Simulation summary

Crystal	System	Method	Remark	Lowest formation energy plus long-range migration barrier (charge +1) [eV]
H_i in a-In-Al-Zn-O (In:Al:Zn = 3:1:2)	154-atom sample no. 4, Fermi level at the conduction band minimum, against ½H2	HSE06 (relaxed in HSE06)	a learned potential made the glass; the activation energy is too high, to judge by measurements on In-Ga-Zn oxides	0.25
H interstitial defect in a-In-Ga-Sn-Zn-O (In:Ga:Sn:Zn = 2:1:1:2 at.)	145-atom sample no. 6, Fermi level at the conduction band minimum, against ½H2	HSE06 (relaxed in HSE06)	a learned potential made the glass; the activation energy is too high, to judge by measurements on In-Ga-Zn oxides	0.18
amorphous indium gallium oxide (In:Ga = 1:1 in atomic ratio) with interstitial hydrogen	180-atom sample no. 7, Fermi level at the conduction band minimum, against ½H2	r2SCAN meta-GGA	a learned potential made the glass; the activation energy is too high, to judge by measurements	0.06
amorphous indium zinc oxide (In:Zn = 1:5 in atomic ratio) with interstitial hydrogen	150-atom sample no. 4, Fermi level at the conduction band minimum, against ½H2	HSE06 (relaxed in HSE06)	a learned potential made the glass; the activation energy is too high, to judge by measurements	-0.02